Within hybrid DFT (HSE06), HfSr2Se4 in P21/m is found to have a calculated smallest direct gap of 2.971 eV and a hole mass (harmonic mean over directions) of 1.020 m_e.